When B on Hf's site in monoclinic HfO2 in P21/c (net spin 2 μB at charge +1 and 1 μB at charge 0) is calculated with HSE06 (remark: it has rearranged away from the named sites; the same atoms are lower as another defect; such energies were too low in their lab check), the vertical emission energy for radiative electron capture at charge state +1 is 3.95 eV.
When face-centered cubic Ir(111) with randomly deposited, annealed O at an areal density of 3.9 atoms/nm² (average of 2 samples, 102 Å² surface supercell) is calculated with PBEsol + SOC + Boltzmann transport (remark: the same calculation in r2SCAN missed its lab check), the fraction of drift momentum lost in surface scattering, 1 - p (0 if specular) is 0.898 and the surface-scattering contribution to the resistivity–thickness product per surface, thick-film limit is 5.60 μΩ cm nm.
We ran r²SCAN+rVV10 on the band of the antisymmetric C-H stretch of CH2 bonded to C and N (2 modes per cell) at the reacting site after the step Ge-H* + Hf(NEtMe)4 → Ge-Hf(NEtMe)3* + HNEtMe on Ge(100)-(2×1), with one H on each dimer atom (1.3 nm² cell) (remark: the product may have lower forms) and found that its harmonic vibrational frequency (intensity-weighted average) is 2947 cm^-1, its Morse-estimated fundamental ν_01 is 2809 cm^-1 and its harmonic wavenumber after deuteration (H → D) is 2183 cm^-1.
We ran r²SCAN-D4//PBE0-D3(BJ) on the gas-phase reaction Zn(C2H5)I → ZnHI + C2H4 (remark: not checked against measurements) and found that its heat of reaction, ΔH, at 298 K is 113.4 kJ/mol.
We ran r2SCAN on Cl_O in a-InGaZnO4 (charge +1, as a chloride ion, with Cl bonded to In at 2.48 Å, Zn at 2.51 Å, In at 2.59 Å) (remark: a learned potential made the glass) and found that its highest harmonic vibrational frequency of the defect atoms (host fixed) is 278 cm^-1 and its net charge on that Cl (Bader partitioning) is -0.60 e.
When the sublimation Ga2(C7H8NO)2(Me)4(s) → Ga2(C7H8NO)2(Me)4(g) (C7H8NO has SMILES CC([O-])c1ccccn1) (molecular crystal, SG P2/c, 2 f.u./primitive cell) is calculated with r²SCAN+rVV10//rev-vdW-DF2 (remark: the same calculation in rev-vdW-DF2 missed its lab check on differences between like compounds), the electronic energy change on sublimation (no vibrational terms) is 159.0 kJ/mol and the sublimation enthalpy at 298 K, estimated as the static lattice energy magnitude minus 2RT is 154.1 kJ/mol.
When C at the asymmetric 35.4° grain boundary (1 -4 1)/(-11 -4 5) (Σ27) in fcc Cu (minimum-energy arrangement found, solute density 2.46 atoms nm⁻²) is calculated with PBEsol + Landauer transport (remark: the same calculation in r2SCAN missed its lab check on pure metals' clean boundaries; the solute changed the boundary's structure), the solute-induced increase in specific grain boundary resistance is 0.18 fΩ m², the AR is 0.347 fΩ m², the electron reflection coefficient R (mean) is 28.2 % and the Landauer conductance per unit area is 0.8134 ×10¹⁵ S/m².
We ran PBEsol on HSE06 geometries on a vacancy of Si next to interstitial O in diamond cubic Si in Fd-3m (charge -1, spin 1/2, about C2v symmetry, nucleus: Si with 4 Si at 2.36 to 2.37 Å, 3.97 Å from the atom with the most spin, mean of 2 alike) and found that its Voronoi spin population of the atom is 0.022 electrons.
We ran rev-vdW-DF2 on Rh(111): cyclo[C(CH2CH3)CH2CH2CH2CH]* → cyclo[C(CH2CH3)CH2CH2CHCH]* + H* (remark: not checked against measurements) and found that its energy change of the surface reaction, each species adsorbed on its own is -0.41 eV.
When a Zn atom (bonded to 4 O; 4.00 Å from the defect) at an O vacancy holding two H (charge 0; as two H on metals; the missing O was bonded to 2 In and 2 Zn; nearest metals Zn at 1.9 Å, Zn at 2.3 Å, In at 2.4 Å, In at 2.6 Å and Zn at 2.7 Å) in amorphous In-Zn oxide (In:Zn = 1:3) is calculated with r2SCAN (remark: such values missed their lab check; a learned potential made the glass; includes a lasting rearrangement of the glass), the ⁶⁷Zn quadrupolar coupling constant C_Q is 13.8 MHz and the EFG tensor asymmetry is 0.74.
When the reaction O-H* + AlEt3 → O-AlEt2* + C2H6 (AlEt3 = triethylaluminium) on amorphous SiO2 surface with an OH density of 4.1 nm⁻² (supercell area 1.45 nm², p_gas = 10 Pa) is calculated with transition-state theory on HSE06-D3(BJ)//r²SCAN+rVV10 (remark: r2SCAN+rVV10 missed its lab check on sticking probabilities; one patch of a glass that a learned potential made; the slab has a lower form), the log10 of the site-normalised net rate (s⁻¹) at 150 °C, parallel reactions not considered is 4.4, the log10 of the site-normalised net rate (s⁻¹) at 250 °C, parallel reactions not considered is 4.3, the log10 of the site-normalised net rate (s⁻¹) at 350 °C, parallel reactions not considered is 4.3 and the log10 of the site-normalised net rate (s⁻¹) at 450 °C, parallel reactions not considered is 4.1.
We ran r²SCAN+rVV10 on a Ga dangling bond (backed by three N) near the interface of Si3N4 on GaN(1-100) (0.7 Å into the GaN from interface 1, total charge 0, reaction: Ga• + H2 → Ga-H + H) (remark: one path at one site in one model; not checked against measurements) and found that its E_IS relative to neutral DB + H2(g) is 0.45 eV and its reaction energy from isolated reactants to isolated products is 1.59 eV.
When a molecule of O2 occupying an interstice of the amorphous Ga2O3 network (cavity-adjacent position occupied in the 0 charge state by spin-triplet O2, both O atoms uncoordinated by metal) is calculated with HSE06 (remark: a learned potential made the glass; not checked against measurements, and a related check on crystals missed; one site in one model), the (0/2-) transition level below the conduction band is 1.10 eV, the (0/-) acceptor level below the conduction band is 0.35 eV and the (-/2-) double acceptor level below the conduction band is 1.86 eV.
We ran harmonic transition-state theory on r²SCAN+rVV10//rev-vdW-DF2 on the reaction Co(Me-amd)* + H* → Co* + HMe-amd* on Co(0001) (HMe-amd: N,N'-dimethylacetamidine, Me-amd: N,N'-dimethylacetamidinate) (remark: the same calculation in rev-vdW-DF2 missed its lab check on barriers; the saddle is only one stage's, and another may be higher; DFT didn't follow the whole path) and found that its log10 of the forward rate constant in s⁻¹ at 200 °C, per site at unit coverages is -6.9, its log10 of the forward rate constant in s⁻¹ at 300 °C, per site at unit coverages is -3.4, its log10 of the forward rate constant in s⁻¹ at 400 °C, per site at unit coverages is -0.9 and its log10(k_rev/s⁻¹) at 300 °C, per site at unit coverages is 1.9.
When In in I4/mmm (body-centred tetragonal structure, in tension along [100], other stresses relaxed) is calculated with r2SCAN (remark: in r2SCAN the structure is unstable, or nearly so, even before it's strained; so low a stress is rough, and there may be a later peak; past the peak, where the crystal may have given way), the σ_true at 2.8% tensile strain is 0.28 GPa.
We ran r2SCAN on an O atom (bonded to 2 In and 1 Ga at 1.84 to 2.20 Å) in amorphous In-Ga oxide (In:Ga = 1:1) (defect-free, quenched sample 4) (remark: such values missed their lab check; a learned potential made the glass) and found that its ¹⁷O quadrupolar coupling constant C_Q is 2.75 MHz and its EFG tensor asymmetry is 0.84.
When a N self-interstitial in beta-Si3N4 (charge -2, spin 1/2, about C1 symmetry, nucleus: N with 3 Si at 1.69 to 1.74 Å, 4.23 Å from the atom with the most spin) is calculated with PBEsol on HSE06 geometries (remark: this charge is never the stable one), the isotropic hyperfine parameter A_iso of ¹⁴N is 3.31 MHz, the ¹⁴N anisotropic hyperfine constant b (A∥ = a + 2b) is 1.25 MHz, the ¹⁴N quadrupole coupling constant e²qQ/h is -2.11 MHz and the Voronoi spin population of the atom is 0.024 electrons.
We ran ωB97M-V/SMD//B3LYP-D4 on the aqueous cleavage of the Si-O bond of Si(OSiH3)2(OH)-OSiH3 (a cluster model of SiO2) by water (helped by H2PO4⁻) (3 further explicit waters, etchant at 1 mol/L, associative path) (remark: this method missed its lab check) and found that its Gibbs free energy of the product complex relative to the separated reactants at 25 °C is 30.4 kJ/mol.
We ran r²SCAN-D4//ωB97X-D3(BJ) on electron-impact ion-pair formation of Os⁺ and O⁻ from gas-phase OsO (remark: not checked against measurements; a ground state's spin is unsure; lacks the spin-orbit correction) and found that its thermochemical reaction threshold ΔE(0 K) is 12.31 eV.
When atomic H adsorbed on Ru(0001) precovered with 13.8 CH per nm² (1.02 nm² cell) is calculated with rev-vdW-DF2, the d_min(H–Ru), adsorbate H to surface Ru is 1.88 Å.
When the reaction Sn (second layer) + Ge (top layer) → Sn (top layer) + Ge (second layer) (direct exchange between the top two layers; the two bonded atoms swap places directly, with no adatom or vacancy to help) on Ge(001) surface with a 2×1 surface unit cell and H termination (2.56 nm² supercell) is calculated with HSE06-D3(BJ)//r²SCAN+rVV10 (remark: not checked against measurements), the reaction energy, E(products) − E(reactants) is 0.04 eV.
We ran PBEsol on r²SCAN geometries on an extra K atom in amorphous WO3 (Fermi level at mid-gap) (remark: not checked against measurements; a learned potential made the glass) and found that its minimum-energy charge state q is 1 e.
We ran r2SCAN on Ta segregated to the coincidence interface between Mo(110) and Si-terminated 3C-SiC(111) (Mo replaced by a solute atom 1.0 Å from the interface, coverage one solute per 0.84 nm², 6 and 5 surface cells matched, relative rotation 19.5°, SiC strained 2.3% and 0.2%) (remark: not checked against measurements; an idealized interface, with no sites tried inside the SiC) and found that its energy of the segregated solute minus that of the solute on a substitutional site in bulk Mo is -0.01 eV.
We ran r2SCAN on a Zn atom (neighbours O at 1.92, 1.94 and 2.22 Å; H at 1.62 Å; nearest metal Ga at 3.29 Å; 1.62 Å from the defect) at interstitial H (charge -1; as H on metal; nearest metals Zn at 1.6 Å, Ga at 1.8 Å, In at 3.0 Å, In at 3.2 Å and Zn at 3.3 Å) in a-InGaZnO (In:Ga:Zn = 2:1:1) (remark: not checked against measurements; a learned potential made the glass; usually not the lowest form at this charge; without the cell's charged background, about 0.2 eV higher per unit of positive charge; with the core hole its sign may differ) and found that its initial-state contribution to the Zn 1s binding energy shift from the average over Zn atoms in the defect-free film is 0.30 eV and its initial-state zinc 1s core-electron binding energy minus that of the same atom without the defect is -0.55 eV.